DFT results

At the HSE06 ΔSCF on r²SCAN+rVV10 geometries level, a C atom (in C6H16NSi; bonded to H, N and 2 C; one of 2 alike) of reacted SiH3(NiPr2) (split into C6H16NSi (on O) and H (on Si)) on amorphous SiO2 with 4.1 OH groups/nm² (adsorbed at an areal density of 0.69/nm²) (remark: not checked against measurements; one small patch, and a learned potential made the glass; the surface is metastable, as it has a lower form; other products may be lower) shows a core-level C 1s binding-energy shift (relative to C bonded to H, N and 2 C in gaseous SiH3(NiPr2)) of 0.16 eV. According to PBEsol ΔSCF on r²SCAN+rVV10 geometries, a C atom (in C2H5; bonded to 3 H and C) of reacted C2H4 (turned into C2H5 (with H from the slab, on Si)) on H-terminated Si(100)-(2×1) (one H per dimer atom) (adsorbed at an areal density of 0.85/nm²) (remark: not checked against measurements; other products may be lower) has a C 1s binding energy shift relative to C bonded to 2 H and C in gas-phase C2H4 of -1.62 eV. At the RPBE ΔSCF on r²SCAN+rVV10 geometries level, a C atom (in CH3; bonded to 3 H, and to 3 Ru of the surface) of reacted AlHMe2 (split into CH4Al (on O and Ru) and CH3 (on Ru)) on Ru(0001), with a quarter layer of O in hcp hollows (2×2) (coverage 0.99 per nm²) (remark: not checked against measurements; other products may be lower) shows a core-level C 1s binding-energy shift (relative to C bonded to 3 H and Al in gaseous AlHMe2, after adding the adsorbate-free surface's work function) of -0.66 eV. According to PBEsol ΔSCF on r²SCAN+rVV10 geometries, a C atom (bonded to N and 2 C; 3.8 Å above the adsorbate-free surface's top heavy atom) of intact adsorbed benzotriazole on pristine NiAl(110) (adsorbed at an areal density of 1.08/nm²) (remark: not checked against measurements) has a core-level C 1s binding-energy shift (relative to C bonded to N and 2 C in gaseous benzotriazole, 1.36, 1.39 and 1.41 Å from its heavy neighbours, after adding the adsorbate-free surface's work function) of -0.65 eV. At the HSE06 ΔSCF on r²SCAN+rVV10 geometries level, a C atom (bonded to 2 H, C and Zn, and to Hf of the surface) of intact adsorbed ZnEt2 on clean monoclinic HfO2(-111) slab (adsorbed at an areal density of 0.76/nm²) (remark: not checked against measurements) shows a core-level C 1s binding-energy shift (relative to C bonded to 2 H, C and Zn in gaseous ZnEt2) of -0.78 eV. According to r²SCAN ΔSCF on r²SCAN+rVV10 geometries, a C atom (in C13H17HfO; bonded to 3 H and C; C-C 1.49 Å) of the adsorbed product of the step O-H* + Hf(MeCp)2Me(OMe) → O-Hf(MeCp)2(OMe)* + CH4 on hydroxylated α-Al2O3 (0001) facet with bridge-bonded OH at a surface concentration of 15.3/nm² (adsorbed at an areal density of 0.73/nm²) (remark: not checked against measurements; the product may have lower forms) has a core-level C 1s binding-energy shift (relative to C bonded to 3 H and C in gaseous Hf(MeCp)2Me(OMe)) of -1.93 eV, an initial-state part of the C 1s shift (relative to C bonded to 3 H and C in gaseous Hf(MeCp)2Me(OMe)) of -1.20 eV and a final-state (screening) part of the C 1s shift (relative to C bonded to 3 H and C in gaseous Hf(MeCp)2Me(OMe)) of -0.73 eV. According to PBEsol ΔSCF on r²SCAN+rVV10 geometries, a C atom (bonded to 3 H and C) of intact adsorbed BuSH on clean C54 TiSi2(001) surface (adsorbed at an areal density of 0.64/nm²) (remark: not checked against measurements; the thin slab distorts; the surface is metastable, as it has a lower form) has a core-level C 1s binding-energy shift (relative to C bonded to 3 H and C in gaseous BuSH, after adding the adsorbate-free surface's work function) of -1.47 eV. According to PBEsol ΔSCF on r²SCAN+rVV10 geometries, a C atom (in CH3O; bonded to 3 H and O) of reacted MeOH (split into CH3O (on Mo) and H (on Mo)) on clean Mo(110) (adsorbed at an areal density of 0.89/nm²) (remark: not checked against measurements; other products may be lower) has a core-level C 1s binding-energy shift (relative to C bonded to 3 H and O in gaseous MeOH, after adding the adsorbate-free surface's work function) of -1.55 eV.